{"compound": "Hf₅TiN₅", "space_group": "C2/m, no. 12", "method": "optB88-vdW", "remark": "doubtful: it includes the strain energy of another functional's geometry", "formation energy [eV atom⁻¹]": -1.91}
{"compound": "ordered Mg₀.₅Zn₀.₅Se", "space_group": "Pmc2₁, no. 26", "system": "P substituting for Se (P_Se) (site 2 of 2), 1 in 16", "method": "r2SCAN+D3(BJ)", "energy of substitution [eV]": 2.65}
{"compound": "W₄RuIr₃", "space_group": "Fmm2, no. 42", "method": "PBEsol+DMFT", "largest paramagnetic-state d-shell local moment at long times [μB]": 0.066, "largest equal-time local magnetic moment of any d shell [μB]": 1.520, "mass enhancement m*/m": 1.022}
{"compound": "Fe2Co2Al7", "space_group": "C2/m", "method": "PBEsol", "density of states within about 0.4 eV of the Fermi energy [states/eV per atom]": 0.601, "spin polarisation near the Fermi level [%]": -13.85, "maximum site-projected spin moment [μB]": 0.933}
{"compound": "LaIrRhSb2", "space_group": "P4/nmm", "method": "r²SCAN", "density of states within about 0.2 eV of the Fermi energy [states/eV per atom]": 0.720}
{"compound": "Co2PdSe4", "space_group": "C2/m", "method": "HISS", "atomic volume [Å³ per atom]": 17.6}
{"compound": "Sn₆AsTe₃S₂(0 1 0) surface", "space_group": "C2/m, no. 12", "system": "6.4 Å film", "method": "PBEsol", "surface energy per unit area [J m-2]": 0.40}
{"compound": "BeLa₃LuS₇", "space_group": "P6₃, no. 173", "system": "Sb substituting for S (Sb_S) (site 1 of 3), 1 in 14", "method": "r²SCAN", "net μ_spin per cell [μB]": 1, "maximum site-projected spin moment [μB]": 0.290}
{"compound": "Ga2SeS4", "space_group": "I4/m", "method": "r²SCAN", "formation energy [eV atom⁻¹]": -0.51}
{"compound": "ZnCrNiO₄", "space_group": "Imma, no. 74", "system": "S substituting for O (S_O) (next to 1 Cr, 2 Ni and 1 Zn), 1 in 16", "method": "r2SCAN+rVV10", "density of states within about 0.4 eV of the Fermi energy [states/eV per atom]": 0.303, "spin polarisation near the Fermi level [%]": 99.69, "net μ_spin per cell [μB]": 16, "maximum site-projected spin moment [μB]": 2.478}
{"compound": "CsAgTeCl₆", "space_group": "P312, no. 149", "method": "r²SCAN", "remark": "doubtful: it includes the strain energy of another functional's geometry", "formation energy [eV atom⁻¹]": -1.06}
{"compound": "cubic perovskite CsFeF₃", "method": "r2SCAN+rVV10", "remark": "doubtful: the run may have ended in a false, metastable or unconverged electronic or spin state", "density of states within about 0.4 eV of the Fermi energy [states/eV per atom]": 0.223}
{"compound": "La₆Bi₃SbTe₂", "space_group": "C2/m, no. 12", "system": "neutral vacant Bi site (Va_Bi) (site 2 of 2), 36-atom cell", "method": "HSE06", "density of states within about 0.4 eV of the Fermi energy [states/eV per atom]": 0.359}
{"compound": "hcp Al", "space_group": "P6₃/mmc, no. 194", "system": "substitutional Li atom (Li_Al), 2.78% Li", "method": "r²SCAN", "remark": "doubtful", "density of states within about 0.4 eV of the Fermi energy [states/eV per atom]": 0.352}
{"compound": "WCo₂Ni", "system": "film with its surfaces parallel to the (100) planes, about 9 Å thick ({110} on the underlying tetragonal axes)", "method": "optB86b-vdW", "workfunction [eV]": 5.00}
{"compound": "Hf₆HgBiPb", "space_group": "P6̄, no. 174", "method": "PET-OMAD-S (machine-learned potential)", "atomic volume [Å³ per atom]": 21.9}